Calculated properties

PNTe (P-1) / r2SCAN+rVV10 / density 4.42 g/cm³ / energy above competing phases 110 meV/atom / cohesive energy 3.75 eV/atom / states at Fermi level 0.05 per eV per atom